| Compound | Space group | Method | Remark | Result |
|---|---|---|---|---|
| calcite-type InBO3 | R-3c | DFT-HSE06 | - | Nv*K* (electrons, HSE06) 1; HSE06 electron effective mass along the lightest direction 0.40 m_0; HSE06 electron effective mass along the heaviest direction 0.64 m_0; assured HSE06 conduction-band complexity factor 1; assured DOS mass md* for electrons from HSE06 0.46 m_0; HSE06 minimum same-k energy spacing from the lowest conduction band to the next near the conduction band minimum (up to 5 eV) 3.44 eV |
| zinc metagermanate (ZnGeO₃) | Pnma | DFT-HSE06 | - | Nv*K* (electrons, HSE06) 1; HSE06 electron effective mass along the lightest direction 0.26 m_0; HSE06 electron effective mass along the heaviest direction 0.28 m_0; assured HSE06 conduction-band complexity factor 1; assured DOS mass md* for electrons from HSE06 0.27 m_0; HSE06 minimum same-k energy spacing from the lowest conduction band to the next near the conduction band minimum (up to 5 eV) 3.03 eV |
| O12 W1 Y6 | R3̄ | DFT-HSE06 | - | Nv*K* (electrons, HSE06) 1.1; HSE06 electron effective mass along the lightest direction 9.51 m_0; HSE06 electron effective mass along the heaviest direction 23.53 m_0; minimum same-k energy spacing from the lowest conduction band to the next near the conduction band minimum in HSE06 0.08 eV; assured HSE06 conduction-band complexity factor 1.1; assured DOS mass md* for electrons from HSE06 11.22 m_0 |
| Y3SbO7 | Cmcm | DFT-HSE06 | - | Nv*K* (electrons, HSE06) 0.9; HSE06 electron effective mass along the lightest direction 0.54 m_0; HSE06 electron effective mass along the heaviest direction 0.59 m_0; minimum same-k energy spacing from the lowest conduction band to the next near the conduction band minimum in HSE06 1.52 eV; assured HSE06 conduction-band complexity factor 0.9; assured DOS mass md* for electrons from HSE06 0.55 m_0 |
| zircon-type scandium vanadate | - | DFT-HSE06 | - | Nv*K* (electrons, HSE06) 1; HSE06 electron effective mass along the lightest direction 0.85 m_0; HSE06 electron effective mass along the heaviest direction 1.25 m_0; minimum same-k energy spacing from the lowest conduction band to the next near the conduction band minimum in HSE06 0.88 eV; assured HSE06 conduction-band complexity factor 1; assured DOS mass md* for electrons from HSE06 1.07 m_0 |
| Al3 O7 P1 | R3m | DFT-HSE06 | - | Nv*K* (electrons, HSE06) 1; HSE06 electron effective mass along the lightest direction 0.44 m_0; HSE06 electron effective mass along the heaviest direction 0.44 m_0; assured HSE06 conduction-band complexity factor 1; assured DOS mass md* for electrons from HSE06 0.43 m_0; HSE06 minimum same-k energy spacing from the lowest conduction band to the next near the conduction band minimum (up to 5 eV) 3.30 eV |
| pyrochlore Nd₂Pt₂O₇ | - | DFT-HSE06 | without spin-orbit coupling | Nv*K* (electrons, HSE06) 2; HSE06 electron effective mass along the lightest direction 0.92 m_0; HSE06 electron effective mass along the heaviest direction 0.92 m_0; minimum same-k energy spacing from the lowest conduction band to the next near the conduction band minimum in HSE06 0.00 eV; assured HSE06 conduction-band complexity factor 2; assured DOS mass md* for electrons from HSE06 1.44 m_0 |
| Hf1 O4 Sn1 | Cmmm | DFT-HSE06 | - | Nv*K* (electrons, HSE06) 1; HSE06 electron effective mass along the lightest direction 0.33 m_0; HSE06 electron effective mass along the heaviest direction 0.44 m_0; minimum same-k energy spacing from the lowest conduction band to the next near the conduction band minimum in HSE06 2.06 eV; assured HSE06 conduction-band complexity factor 1; assured DOS mass md* for electrons from HSE06 0.36 m_0 |